Computed values

When potassium at the aluminum position (KAl) in MgAl₂O₄ spinel (space group Fd-3m) is calculated with r2SCAN, the number of unpaired electrons (q = -1) is 1 and the number of unpaired electrons (q = -2) is 0.0. We ran r2SCAN on iron at the beryllium position (FeBe) in wurtzite BeO and found that its number of unpaired electrons (q = +2) is 4, its number of unpaired electrons (q = +1) is 5, its number of unpaired electrons (q = 0) is 4, its number of unpaired electrons (q = -1) is 3, its number of unpaired electrons (q = -2) is 2 and its number of unpaired electrons (q = -3) is 1. When beryllium at the scandium position (BeSc) in cubic Sc₂O₃ (on the 24d site with 6 O neighbours at a mean 2.12 Å) is calculated with r2SCAN, the number of unpaired electrons (q = +3) is 0.0, the number of unpaired electrons (q = +2) is 1, the number of unpaired electrons (q = +1) is 0.0, the number of unpaired electrons (q = 0) is 1, the number of unpaired electrons (q = -1) is 0.0 and the Be local moment for q = +2 (PAW sphere) is 0.00 Bohr magnetons.